Simulation summary

Formula, Case, Functional, Remark, Result
a parallel bilayer of SnS2 on HfS2 in AbC BcA stacking, "sites lettered from the bottom, anions in capitals, strained to a common lattice", HSE06 on r2SCAN+rVV10 geometries, not checked against measurements, calculated band gap Eg 2.03 eV
Ruddlesden-Popper-type Sr4Ti3O10, "(001) film at +3% biaxial strain, space group Aea2", DD-PBE0 on r2SCAN+rVV10 geometries, not checked against measurements; the Ruddlesden-Popper cell can't hold tilts that may lower it, calculated band gap Eg 3.99 eV
charge-compensated La-doped tetragonal Hf0.5Zr0.5O2 (P42/nmc) with La on 12.5% of cation sites and vacancies on 3.12% of O sites, "epitaxially strained to the (001) plane of the polar phase at -2% biaxial strain, in its own lowest-energy orientation, single Hf14Zr14La4O62 SQS", DFT-PBEsol, "not checked against measurements; the tetragonal cell is distorted, and is tetragonal only on average", calculated band gap Eg (counting any defect levels) 3.84 eV
O-deficient orthorhombic Pca2_1 HfO2 with uncompensated vacancies on 1.56% of the O sites, "(001) epilayer, biaxial strain ε∥ = +2%, cell contents Hf32O63", HSE06 on r2SCAN+rVV10 geometries, not checked against measurements, calculated band gap Eg (counting any defect levels) 2.64 eV
charge-compensated Al-doped tetragonal HfO2 (P42/nmc) with Al on 6.25% of cation sites and vacancies on 1.56% of O sites, "epitaxially strained to the (111) plane of the polar phase at +3% biaxial strain, in its own lowest-energy orientation, single Hf30Al2O63 SQS", HSE06 on r2SCAN+rVV10 geometries, "not checked against measurements; the tetragonal cell is distorted, and is tetragonal only on average", calculated band gap Eg (counting any defect levels) 5.97 eV
wurtzite-type ZnO with magnesium substituted on 16.7% of the cation sites, "(0001) thin film, in-plane biaxial strain -2%, one Zn40Mg8O48 quasirandom supercell, homogeneous ferroelectric switching along the path through the planar h-BN-like configuration", HSE06 on r2SCAN+rVV10 geometries, -, calculated band gap Eg (at the transition state) 3.05 eV
"neodymium-doped ZrO2, antipolar orthorhombic phase (Pbca), 6.25% of cation sites doped, 1.56% of oxygen sites vacant as compensation", "relaxed lattice parameters and positions (zero stress), one Zr30Nd2O63 SQS, no configurational averaging", DFT (r2SCAN), not checked against measurements; 4f levels left out, calculated band gap Eg (counting any defect levels) 3.93 eV
perovskite SrHfO3 with 1 Al substituting for Hf and 1 H interstitial per 8 formula units, "most stable configuration found, fully relaxed cell, P1 symmetry", DD-PBE0 on r2SCAN+rVV10 geometries, not checked against measurements, calculated band gap Eg 6.30 eV
"Ga,Ta-codoped polar orthorhombic ZrO2 (Pca2₁) with 6.25% Ga and 6.25% Ta on the cation sites", "relaxed lattice parameters and positions (zero stress), one Zr28Ga2Ta2O64 SQS, no configurational averaging", HSE06 on r2SCAN+rVV10 geometries, not checked against measurements, calculated band gap Eg (counting any defect levels) 5.33 eV
"Ge-substituted Hf0.5Zr0.5O2 (monoclinic, P21/c) with a Ge cation fraction of 6.25%", "epitaxially strained to the (111) plane of the polar phase at +3% biaxial strain, in its own lowest-energy orientation, single Hf15Zr15Ge2O64 SQS", DFT (LDA), not checked against measurements, calculated band gap Eg (counting any defect levels) 3.46 eV
wurtzite AlN with 16.7% Ca and 16.7% Hf on the cation sublattice, "σ = 0, Al32Ca8Hf8N48 SQS (one configuration), lowest path found for P reversal of 48 f.u., no constraint on the path", HSE06 on r2SCAN+rVV10 geometries, -, calculated band gap Eg (at the transition state) 2.86 eV
tetragonal (P42/nmc) ZrO2 doped with Mo on 12.5% of the cation sites and charge-compensating vacancies on 6.25% of the cation sites, "relaxed lattice parameters and positions (zero stress), one Zr26Mo4O64 SQS, no configurational averaging", HSE06 on r2SCAN+rVV10 geometries, "not checked against measurements; the tetragonal cell is distorted, and is tetragonal only on average", calculated band gap Eg (counting any defect levels) 3.70 eV
rocksalt-structured ZnO with substitutional In (4.17% of cation sites) and charge-compensating cation vacancies (2.08% of cation sites), "relaxed lattice parameters and positions (zero stress), one Zn45In2O48 SQS, no configurational averaging", DFT (r2SCAN), the same calculation in HSE06 missed its lab check, calculated band gap Eg (counting any defect levels) 1.34 eV
charge-compensated Y-doped tetragonal Hf0.5Zr0.5O2 (P42/nmc) with Y on 6.25% of cation sites and vacancies on 1.56% of O sites, "epitaxially strained to the (001) plane of the polar phase at +2% biaxial strain, in its own lowest-energy orientation, single Hf15Zr15Y2O63 SQS", r2SCAN+rVV10, "not checked against measurements; the tetragonal cell is distorted, and is tetragonal only on average", calculated band gap Eg (counting any defect levels) 4.52 eV
wurtzite-type ZnO with calcium substituted on 8.33% of the cation sites, "(0001) thin film under +3% biaxial strain, one quasirandom Zn44Ca4O48 supercell", HSE06 on r2SCAN+rVV10 geometries, this method missed its lab check, calculated band gap Eg (counting any defect levels) 2.79 eV
Pbcn-phase HfO2 with Te substituting 12.5% of the cations, "relaxed lattice parameters and positions (zero stress), one Hf28Te4O64 SQS, no configurational averaging", HSE06 on r2SCAN+rVV10 geometries, not checked against measurements, calculated band gap Eg (counting any defect levels) 4.76 eV
polar orthorhombic Hf0.5Zr0.5O2 (space group 29) with a cation-site Ti fraction of 25%, "zero stress, single Hf12Zr12Ti8O64 SQS cell, homogeneous polarization switching with polar and spacer layers interchanged", HSE06 on r2SCAN+rVV10 geometries, -, calculated band gap Eg (at the transition state) 4.73 eV
Y-doped rutile TiO2 with 2 Y replacing Ti and 1 O vacancy per 12 formula units, "most stable configuration found, fully relaxed cell, P1 symmetry", HSE06 on r2SCAN+rVV10 geometries, not checked against measurements; the rutile cell can't hold a distortion that may lower it, calculated band gap Eg 3.68 eV
"monoclinic HfO2 (P21/c) alloyed with Sc and P at 9.38% and 9.38% of the metal sites, respectively", "relaxed lattice parameters and positions (zero stress), one Hf26Sc3P3O64 SQS, no configurational averaging", DFT-PBEsol, not checked against measurements, calculated band gap Eg (counting any defect levels) 3.91 eV
polar orthorhombic (Pca21) HfO2 with Lu on 12.5% of the cation sites and Nb on 12.5% of the cation sites, "stress-free, one quasi-random Hf24Lu4Nb4O64 cell", HSE06 on r2SCAN+rVV10 geometries, not checked against measurements, calculated band gap Eg (counting any defect levels) 4.51 eV
polar orthorhombic (Pca21) ZrO2 with Sc on 6.25% of the cation sites and compensating vacancies on 1.56% of the O sites, "clamped to the polar phase's (111) plane at -3% biaxial strain, in its own lowest orientation, one quasi-random Zr30Sc2O63 cell", r2SCAN+rVV10, not checked against measurements, calculated band gap Eg (counting any defect levels) 3.76 eV
"1L-MoSSe on 1L-MoSe2 (AbA/BaB, S-Mo-Se bottom to top)", "atomic planes listed from the bottom, A/B/C for anions, layers strained to share one in-plane unit cell", HSE06 on r2SCAN+rVV10 geometries, not checked against measurements, calculated band gap Eg 1.16 eV
polar Pca2₁ phase of HfO2 with 18.8 cat.% Lu and compensating vacancies on 4.69% of O sites, "σ = 0, Hf26Lu6O61 SQS (one configuration), lowest path found for P reversal of 32 f.u., no constraint on the path", HSE06 on r2SCAN+rVV10 geometries, the polar phase is strongly distorted; a more distorted form of the stress-free polar phase is lower, calculated band gap Eg (at the transition state) 5.34 eV
polar orthorhombic (Pca21) HfO2 with Mo on 6.25% of the cation sites and compensating vacancies on 3.12% of the cation sites, "stress-free, one quasi-random Hf29Mo2O64 cell", hybrid DFT (HSE06), not checked against measurements, calculated band gap Eg (counting any defect levels) 3.24 eV